{"formula": "FeNb2O6", "sg": "C2/m, monoclinic", "case": "(010) surface plane, 5.6 Å thin film", "xc": "PBEsol+DMFT", "largest lasting moment of a d shell in the paramagnet [μB]": 3.881, "largest instantaneous moment of a d shell [μB]": 3.899}
{"formula": "Ca2Ru2O7", "sg": "I41/amd, tetragonal", "xc": "PBEsol+DMFT", "largest lasting moment of a d shell in the paramagnet [μB]": 1.665, "largest instantaneous moment of a d shell [μB]": 2.227}
{"formula": "LaRhPtAl2", "sg": "P4/nmm, tetragonal", "xc": "PBEsol+DMFT", "largest lasting moment of a d shell in the paramagnet [μB]": 0.019, "largest instantaneous moment of a d shell [μB]": 1.139, "mass enhancement of the quasiparticles": 1.012}
{"formula": "CaMnIn4Se8", "sg": "R3m, rhombohedral", "case": "sulfur-on-selenium substitution (next to 4 In), on 1 of 16 sublattice sites", "xc": "PBEsol+DMFT", "largest lasting moment of a d shell in the paramagnet [μB]": 4.527, "largest instantaneous moment of a d shell [μB]": 4.567}
{"formula": "CoIn2", "sg": "Fddd, orthorhombic", "case": "(100) surface plane, 3.9 Å thin film", "xc": "PBEsol+DMFT", "largest lasting moment of a d shell in the paramagnet [μB]": 0.917, "largest instantaneous moment of a d shell [μB]": 1.571, "mass enhancement of the quasiparticles": 2.289}
{"formula": "FeNi5B6", "sg": "Amm2", "xc": "PBEsol+DMFT", "largest lasting moment of a d shell in the paramagnet [μB]": 0.696, "largest instantaneous moment of a d shell [μB]": 1.813}
{"formula": "ZnVO3", "sg": "Cmcm, orthorhombic", "xc": "PBEsol+DMFT", "largest lasting moment of a d shell in the paramagnet [μB]": 1.013, "largest instantaneous moment of a d shell [μB]": 1.590}
{"formula": "WCr2PtN", "sg": "P4/mmm, tetragonal", "xc": "PBEsol+DMFT", "largest lasting moment of a d shell in the paramagnet [μB]": 0.831, "largest instantaneous moment of a d shell [μB]": 2.182}
{"formula": "CrCo2GaC", "sg": "P4/mmm", "xc": "PBEsol+DMFT", "largest lasting moment of a d shell in the paramagnet [μB]": 1.034, "largest instantaneous moment of a d shell [μB]": 2.149}
{"formula": "CrMnIrSi", "sg": "F-43m", "case": "Sn substituting for Si, 1 in 8", "xc": "PBEsol+DMFT", "largest lasting moment of a d shell in the paramagnet [μB]": 3.464, "largest instantaneous moment of a d shell [μB]": 3.648}
{"formula": "monoclinic InVO4", "sg": "C2/m, monoclinic", "case": "copper-on-indium substitution (site 1 of 2), on 1 of 4 sublattice sites", "xc": "PBEsol+DMFT", "largest lasting moment of a d shell in the paramagnet [μB]": 1.676, "largest instantaneous moment of a d shell [μB]": 1.754}
{"formula": "NiBi2O6", "sg": "P42/mnm", "case": "(001) surface, 14.7 Å film", "xc": "PBEsol+DMFT", "largest lasting moment of a d shell in the paramagnet [μB]": 1.566, "largest instantaneous moment of a d shell [μB]": 1.716, "mass enhancement of the quasiparticles": 1.241}
{"formula": "Fe3Al", "sg": "Fm-3m", "xc": "PBEsol+DMFT", "largest lasting moment of a d shell in the paramagnet [μB]": 2.209, "largest instantaneous moment of a d shell [μB]": 2.538}
{"formula": "PdAgO2", "sg": "P2/m, monoclinic", "xc": "PBEsol+DMFT", "largest lasting moment of a d shell in the paramagnet [μB]": 0.014, "largest instantaneous moment of a d shell [μB]": 1.128}
{"formula": "La3FeC3", "sg": "Cmcm", "case": "(001) surface, 10.9 Å film", "xc": "PBEsol+DMFT", "largest lasting moment of a d shell in the paramagnet [μB]": 0.551, "largest instantaneous moment of a d shell [μB]": 1.786, "mass enhancement of the quasiparticles": 1.238}
{"formula": "MoInO4", "sg": "P21/c, monoclinic", "xc": "PBEsol+DMFT", "largest lasting moment of a d shell in the paramagnet [μB]": 0.807, "largest instantaneous moment of a d shell [μB]": 1.641}